First-principles data

Crystal, Symmetry, System, Theory, Remark, Result
non-crystalline SiO2, -, "reaction Si-O + H2O → Si-OH + H-O of one molecule with one Si-O bond, at one 1.63 Å bond picked for a low transition state, with the attacked Si bonded to 4 O, and the leaving O to 2 Si at an angle of 117° to the bond", r2SCAN on r2SCAN+rVV10 geometries, not checked against measurements; a learned potential made the glass, initial-state energy (molecule next to the bond) referenced to the free gas and the bare glass -0.24 eV
orthorhombic disilicon dinitride oxide (Si2N2O), "Cmc21, no. 36", "vacancy–vacancy complex (Vac(O)–Vac(Si)), charge -2", r2SCAN meta-GGA, such values missed their lab check; the frozen core may make Si's shifts 10 to 20% too large, "initial-state Si 2p core-level binding energy shift relative to the pristine crystal for an atom 2.8 Å from the defect center 0.23 eV; initial-state Si 2p core-level binding energy shift relative to the pristine crystal for an atom 3.0 Å from the defect center -2.37 eV; initial-state chemical shift of the Si 2p binding energy with respect to the defect-free host, averaged over 2 atoms located 3.2 Å from the center of the defect -2.40 eV; initial-state chemical shift of the Si 2p binding energy with respect to the defect-free host, averaged over 2 atoms located 3.3 Å from the center of the defect -2.44 eV; initial-state Si 2p core-level binding energy shift relative to the pristine crystal for an atom 3.5 Å from the defect center -2.33 eV; initial-state Si 2p core-level binding energy shift relative to the pristine crystal for an atom 3.8 Å from the defect center -0.65 eV"
wurtzite GaN with 16.7% Ca and 16.7% Ti on the cation sublattice, -, "(0001) film at +2% biaxial strain, one quasi-random Ga32Ca8Ti8N48 cell", r2SCAN+rVV10, not checked against measurements, cell parameter a 3.366 Å; c lattice parameter 5.148 Å
amorphous In-Ga-Zn-O (In:Ga:Zn = 2:1:1), -, "O atom (of a hydroxyl; neighbours Zn at 2.04 Å (which has 4 O), Zn at 2.18 Å (4 O), In at 2.18 Å (6 O); H at 0.989 Å; 0.99 Å from the defect) at interstitial H (charge -1; as a hydroxyl; nearest metals In at 2.5 Å, Zn at 2.5 Å, In at 2.6 Å, In at 2.6 Å and Zn at 2.7 Å)", HSE06 ΔSCF on r2SCAN geometries, "a learned potential made the glass; metals trap two of the electrons, and in HSE06 such forms are almost never as stable as charge +1; without the cell's charged background, about 0.2 eV higher per unit of positive charge", ΔBE(O 1s) relative to the O mean in the defect-free film 1.46 eV